When Ba2InUS6 [P21/c] is calculated with r²SCAN, the atomic volume is 26 Å^3/atom.

When ZnMn2WN4 [#31] is calculated with r²SCAN, the mass per unit volume is 6.87 g/cc, the decomposition energy (negative if stable) is -1 meV atom⁻¹ and the atomization energy per atom is 4.93 eV per atom.

We ran perturbation theory (r²SCAN) on Hg4As3P5 [#1] (temperature: 600, bands: hse06, carriers: holes, doping: 19) and found that its high-frequency dielectric constant ε_∞ used in the AMSET calculation is 12.6.

When HfCuSi [#62] is calculated with r²SCAN, the formation energy per atom is -0.6 eV per atom.

When YScTe2SeS [#2] is calculated with r²SCAN, the atomic volume is 27 Å^3/atom.

We ran r²SCAN on LiMg4Cd2Ga [I4/mcm] and found that its formation energy per atom is -0.1 eV per atom.

We ran a fit to the RPA's screening (on r²SCAN's bands) on As2Se5 [#43] and found that its screening wave vector is 1.15 Å⁻¹.

When Zn3Ga2Te4 [Pmm2] is calculated with r²SCAN+rVV10, the bulk modulus B_0 is 49 GPa.

We ran r²SCAN on the Y2B5 (111) surface [#14] and found that its workfunction is 2.7 eV.

We ran r²SCAN on Li8TaO6 [P-1] and found that its atomic volume is 9 Å^3/atom.

We ran r²SCAN+U on the (311) surface of Ni2GeO4 [Fd-3m] and found that its E_surf is 1.8 J m⁻².

When K2Hg2Sb2Te5Se [#31] is calculated with r²SCAN, the bulk modulus B_0 is 13 GPa.

When the Ni6SiO8 (110) surface [#225] is calculated with r²SCAN, the E_surf is 1.7 J m⁻².

We ran r²SCAN on HoAlB4 [P6/mmm] and found that its atomic volume is 10 Å^3/atom.

When ZnAu2O4 [#12] (temperature: 300) is calculated with r²SCAN, the largest eigenvalue of κ_lat (r2SCAN, phonon BTE, T = 300 K) is 12.95 W m⁻¹ K⁻¹, the mean κ_lat at room temperature with no phonon–isotope scattering (r2SCAN phonon BTE) is 11.02 W m⁻¹ K⁻¹, the four-phonon (4ph) share of scattering among the phonons responsible for heat transport at room temperature from the Peierls–Boltzmann equation in r2SCAN is 8.0 %, the thermal-conductivity-weighted median phonon mean free path at room temperature from r2SCAN BTE calculations is 63.8 nm, the κ_L along a at room temperature (BTE, r2SCAN) is 8.87 W m⁻¹ K⁻¹ and the b-axis κ_l at room temperature obtained by solving the BTE with the r²SCAN functional is 12.95 W m⁻¹ K⁻¹.

When Ba9Mn7O21 [#167] is calculated with r²SCAN, the largest atomic magnetic moment is 4.09 μ_B, the J_s is 0.00 T and the min(E_non-FM) − E_FM is -98 meV per magnetic atom.

When InAlP2 [#115] (temperature: 300, mass of: In, mass: 27.0) is calculated with Boltzmann equation in r²SCAN+rVV10, with In's mass set to 27, the κ_l,avg (300 K, BTE, r2SCAN, mass of one element modified) is 65.85 W m⁻¹ K⁻¹, the phonon thermal conductivity κ_ph in the highest-κ direction at room temperature, from the Boltzmann equation with r2SCAN and a modified mass for one element is 68.42 W m⁻¹ K⁻¹, the lattice thermal conductivity along the least conductive direction at room temperature (BTE, r2SCAN, one element's atomic mass modified) is 60.70 W m⁻¹ K⁻¹, the r2SCAN-BTE phonon thermal conductivity anisotropy factor (highest/lowest direction) at room temperature after changing the atomic mass of one element is 1.13, the κ_lat (avg., isotopically pure, 300 K, r2SCAN-BTE, mass of one element modified) is 65.90 W m⁻¹ K⁻¹ and the mean relative phonon linewidth at room temperature (BTE, r2SCAN, one element's mass changed) is 0.40 %.

We ran r²SCAN+rVV10 on InSi2P [#31] and found that its Young's modulus of elasticity is 121 GPa.

When Li4Bi2O [#139] is calculated with r²SCAN, from the optical spectrum, the plasma frequency of the conduction electrons is 6.65 eV.

We ran r²SCAN+U on Mg2Ni3O6 [#5] and found that its atomic volume is 10 Å^3/atom.

When Ag2MgGeTe4 [#31] (temperature: 900, bands: hse06, carriers: holes, doping: 19) is calculated with phonons at Γ and the response to a field (r²SCAN), the AMSET input static dielectric constant ε_0 is 10.8 and the effective polar phonon energy is 23 meV.

When Be6SiO8 [#36] is calculated with r²SCAN, the bulk modulus B_0 is 185 GPa.

When the ErGa6 (101) surface [#125] is calculated with r²SCAN, the workfunction is 4.0 eV.

We ran Boltzmann transport with scattering in proportion to the density of states (r²SCAN's bands fitted to HSE06's, with spin-orbit coupling) on Cs2TiTe3 [#63] (temperature: 600, bands: hse06, doping: 21) and found that its thermopower at 600 K for electron doping of 10²¹ cm⁻³ in the DOS scattering model is -38 uV/K and its S (p-type, 10²¹ cm⁻³, 600 K, 1/τ ∝ DOS) is 71 uV/K.

When LiGeTe2 [#2] is calculated with r²SCAN, the formation energy per atom is -0.5 eV per atom.

We ran r²SCAN on Tl2O [#227] and found that its formation energy per atom is -0.6 eV per atom. Experimentally, Tl2O (R-3m) has a formation enthalpy of -175 kJ/mol, or -0.605 eV/atom (298 K).

When the Au3Hg (111) surface [#221] is calculated with r²SCAN, the E_surf is 0.7 J m⁻².

We ran the Bethe-Salpeter equation (on r²SCAN's bands) on Hg3S2O7 [#5] and found that its BSE binding energy of the lowest singlet exciton is 0.663 eV, its splitting between the lowest singlet and the lowest bright exciton is 0.000 meV, its energy of the first non-dark singlet exciton relative to the lowest singlet is 0.000 meV, its total oscillator strength density of the lowest-lying bright exciton is 7.06 per nm³, its lowest bright exciton oscillator strength for optimally polarised light is 21.2 per nm³ and its E(S_1) − E(T_1) is 729.0 meV.

When Ir3Si2 [#167] is calculated with r²SCAN, the formation energy per atom is -0.5 eV per atom.

We ran r²SCAN on Cd2TeS [#115] and found that its atomic volume is 30 Å^3/atom.

We ran r²SCAN, for one domain at 0 K on 3R-BN and found that its magnitude of the longitudinal piezoelectric coefficient d_33 along c is 3.4 pC/N.

We ran HSE06 on MgAl2SiAs4 [#121] and found that its calculated band gap is 2.0 eV.